At the transition-state theory on ωB97M-V//r2SCAN+rVV10 level, the reaction O-H* + HfCl4 → O-HfCl3* + HCl at a full inhibitor layer of butanal (bound by butanal + H* → C4H9O*; 3.0 per nm²) on hydroxylated m-ZrO2(-111) slab carrying 4.5 bridging OH per nm² (at a gas pressure of 10 Pa, in a 1.33 nm² simulation cell) (remark: not checked against measurements; a lower path may exist; from a constrained structure, not a true saddle; the top may be a constrained point on the way into the layer; with estimated vibrations) shows a log10 of the rate constant from the adsorbed state in s⁻¹ at 250 °C of -2.2. According to transition-state theory on optB88-vdW//r2SCAN+rVV10, the reaction SiMe3(NMe2) → SiMe3* + NMe2* (SiMe3(NMe2) = (dimethylamino)trimethylsilane) on bare WC(0001), ending in W (at a gas pressure of 10 Pa, in a 0.88 nm² simulation cell) (remark: r2SCAN+rVV10 missed its lab check on sticking probabilities; a higher saddle may lie on the way; a lower, reacted state exists; an unconfirmed saddle; with estimated vibrations) has a log10 of the rate constant from the adsorbed state in s⁻¹ at 250 °C of 4.1. According to transition-state theory on rev-vdW-DF2//r2SCAN+rVV10, the reaction [C6H5S]* + RuO4 → [C6H5S]ORuO3* at a full inhibitor layer of benzenethiol (bound by PhSH → C6H5S* + ½ H2; 5.4 per nm²), less one molecule per cell, on bare Cu(111) (1.48 nm² cell, gas at 10 Pa) (remark: not checked against measurements; from a constrained structure, not a true saddle; the adsorbed precursor is ionized, so this holds only at about one per cell; the rate leaves out the wait in a deeper state, so may be far too fast; the top may be a constrained point on the way into the layer; with estimated vibrations) has a log10 of the rate constant from the adsorbed state in s⁻¹ at 250 °C of 2.6. At the transition-state theory on rev-vdW-DF2//r2SCAN+rVV10 level, the reaction O-H* + Ru(tmm)(CO)3 → O-Ru(CO)3(tmm·H)* (Ru(tmm)(CO)3 = tricarbonyl(trimethylenemethane)ruthenium) at a full inhibitor layer of 3-hexyne (bound by hexyne + H* → C6H11*; 2.7 per nm²) on amorphous MoO3 with 4.1 OH per nm² (a model of molybdenum's native oxide) (1.46 nm² cell, gas at 10 Pa) (remark: not checked against measurements; a structure isn't fully relaxed; from a constrained structure, not a true saddle; one patch of a glass that a learned potential made; with estimated vibrations) shows a log10 of the rate constant from the adsorbed state in s⁻¹ at 250 °C of -6.5. At the transition-state theory on HSE06-D3(BJ)//r2SCAN+rVV10 level, the reaction O-H* + Ru(chd)(CO)3 → O-Ru(CO)3(chd·H)* (Ru(chd)(CO)3 = tricarbonyl(1,3-cyclohexadiene)ruthenium) at a full inhibitor layer of acetic acid (bound by AcOH + OH* → C2H3O2* + H2O; 3.4 per nm²) on amorphous SiO2 with 4.1 OH per nm² (1.45 nm² cell, gas at 10 Pa) (remark: not checked against measurements; one patch of a glass that a learned potential made; the slab has a lower form; with estimated vibrations) shows a log10 of the rate constant from the adsorbed state in s⁻¹ at 250 °C of -18.8. According to transition-state theory on rev-vdW-DF2//r2SCAN+rVV10, the reaction HfCp(NMe2)3 → Hf(C5H5)(NMe2)2* + NMe2* (HfCp(NMe2)3 = (cyclopentadienyl)tris(dimethylamido)hafnium) at a full inhibitor layer of butylamine (bound by BuNH2 → C4H10N* + ½ H2; 6.1 per nm²) on clean W(110) surface (at a gas pressure of 10 Pa, in a 1.48 nm² simulation cell) (remark: not checked against measurements; a surface atom is drawn up, over an unknown barrier; from a constrained structure, not a true saddle; with estimated vibrations) has a log10 of the rate constant from the adsorbed state in s⁻¹ at 250 °C of -95.6. According to transition-state theory on rev-vdW-DF2//r2SCAN+rVV10, the reaction O-[C3H9Si]* + MoCl5 → O-MoCl4* + [C3H9Si]Cl at a full inhibitor layer of (dimethylamino)trimethylsilane (bound by SiMe3(NMe2) + H* → SiC3H9* + C2H7N; 2.7 per nm²) on amorphous WO3 with 4.1 OH per nm² (a model of tungsten's native oxide) (1.46 nm² cell, gas at 10 Pa) (remark: not checked against measurements; a surface atom is drawn up, over an unknown barrier; an unconfirmed saddle; one patch of a glass that a learned potential made; with estimated vibrations) has a log10 of the rate constant from the adsorbed state in s⁻¹ at 400 °C of -5.3. According to transition-state theory on rev-vdW-DF2//r2SCAN+rVV10, the reaction O-H* + Hf(MeCp)2Me2 → O-Hf(MeCp)Me2* + MeCpH (Hf(MeCp)2Me2 = dimethylbis(methylcyclopentadienyl)hafnium) on a-TiO2 with a surface OH coverage of 4.1 per nm² (at a gas pressure of 10 Pa, in a 1.46 nm² simulation cell) (remark: this method missed its lab check on sticking probabilities; an upper limit; one patch of a glass that a learned potential made; with estimated vibrations) has a log10 of the rate constant from the adsorbed state in s⁻¹ at 250 °C of 2.4. According to transition-state theory on optB88-vdW//r2SCAN+rVV10, the reaction O-H* + Mo(PhEt)2 → O-Mo(PhEt)(PhEt·H)* (Mo(PhEt)2 = bis(ethylbenzene)molybdenum) at a full inhibitor layer of aniline (bound by aniline + OH* → C6H6N* + H2O; 4.5 per nm²) on amorphous Al2O3 with 7.2 OH per nm² (1.11 nm² cell, gas at 10 Pa) (remark: not checked against measurements; a structure isn't fully relaxed; a surface atom is drawn up, over an unknown barrier; crowded by its periodic images; from a constrained structure, not a true saddle; one patch of a glass that a learned potential made; the slab has a lower form; with estimated vibrations) has a log10 of the rate constant from the adsorbed state in s⁻¹ at 250 °C of -78.5. At the transition-state theory on rev-vdW-DF2//r2SCAN+rVV10 level, the reaction MoO2Cl2 → MoOCl2* + O* at a full inhibitor layer of acetylacetone (enol) (bound by Hacac → C5H7O2* + ½ H2; 2.7 per nm²), less one molecule per cell, on bare Co(0001) (1.47 nm² cell, gas at 10 Pa) (remark: not checked against measurements; from a constrained structure, not a true saddle; with estimated vibrations) shows a log10 of the rate constant from the adsorbed state in s⁻¹ at 400 °C of 8.8. According to transition-state theory on rev-vdW-DF2//r2SCAN+rVV10, the reaction Ru(chd)(CO)3 → Ru(chd)(CO)2* + CO* (Ru(chd)(CO)3 = tricarbonyl(1,3-cyclohexadiene)ruthenium) at a full inhibitor layer of (dimethylamino)trimethylsilane (bound by SiMe3(NMe2) → SiC5H14N* + ½ H2; 1.9 per nm²), less one molecule per cell, on clean Ru(0001) surface (at a gas pressure of 10 Pa, in a 1.57 nm² simulation cell) (remark: not checked against measurements; the inhibitors move aside, over an unknown barrier; with estimated vibrations) has a log10 of the rate constant from the adsorbed state in s⁻¹ at 250 °C of 11.8. At the transition-state theory on optB88-vdW//r2SCAN+rVV10 level, the reaction TaCl5 → TaCl4* + Cl* at a full inhibitor layer of aniline (bound by aniline → C6H6N* + ½ H2; 2.6 per nm²) on clean Mo(110) surface (at a gas pressure of 10 Pa, in a 1.54 nm² simulation cell) (remark: not checked against measurements; an unconfirmed saddle; the inhibitors move aside, over an unknown barrier; with estimated vibrations) shows a log10 of the rate constant from the adsorbed state in s⁻¹ at 400 °C of 0.2. At the transition-state theory on HSE06-D3(BJ)//r2SCAN+rVV10 level, the reaction O-H* + Ru(EtCp)(NC4H4) → O-Ru(NC4H4)* + EtCpH (Ru(EtCp)(NC4H4) = (ethylcyclopentadienyl)(pyrrolyl)ruthenium) on native copper oxide modeled as Cu2O(100) with 5.6 bridging OH nm⁻² (at a gas pressure of 10 Pa, in a 1.43 nm² simulation cell) (remark: r2SCAN+rVV10 missed its lab check on sticking probabilities; a lower path may exist; with estimated vibrations) shows a log10 of the rate constant from the adsorbed state in s⁻¹ at 250 °C of -10.0. According to transition-state theory on ωB97M-V//r2SCAN+rVV10, the reaction [C2F3O2]* + Ru(EtCp)2 → EtCp* + [C2F3O2]Ru(EtCp) (Ru(EtCp)2 = bis(ethylcyclopentadienyl)ruthenium) at a full inhibitor layer of CF3COOH (bound by CF3COOH + NH2* → C2O2F3* + NH3; 3.4 per nm²), less one molecule per cell, on amorphous Si3N4 with 4.3 NH2 and 4.3 NH per nm² (1.16 nm² cell, gas at 10 Pa) (remark: not checked against measurements; from a constrained structure, not a true saddle; its edge-sharing tetrahedra may be unusually reactive; one patch of a glass that a learned potential made; the slab has a lower form; with estimated vibrations) has a log10 of the rate constant from the adsorbed state in s⁻¹ at 250 °C of -35.6. At the transition-state theory on rev-vdW-DF2//r2SCAN+rVV10 level, the reaction Hf(NMe2)4 → HfC8H24N4(H)* (in which the surface's O-H bond parts, with what it took from the surface in brackets; Hf(NMe2)4 = tetrakis(dimethylamido)hafnium) at a full inhibitor layer of chlorotrimethylsilane (bound by SiMe3Cl + H* → SiC3H9* + HCl; 2.5 per nm²), less one molecule per cell, on amorphous HfO2 with 6.7 OH per nm² (1.19 nm² cell, gas at 10 Pa) (remark: not checked against measurements; one patch of a glass that a learned potential made; with estimated vibrations) shows a log10 of the rate constant from the adsorbed state in s⁻¹ at 250 °C of 7.4. According to transition-state theory on ωB97M-V//r2SCAN+rVV10, the reaction Si-H* + SiHCl3 → Si-SiHCl2* + HCl on H/Si(100)-(2×1) at one H per dimer atom (at a gas pressure of 10 Pa, in a 1.18 nm² simulation cell) (remark: r2SCAN+rVV10 missed its lab check on sticking probabilities; with estimated vibrations) has a log10 of the rate constant from the adsorbed state in s⁻¹ at 250 °C of -7.5.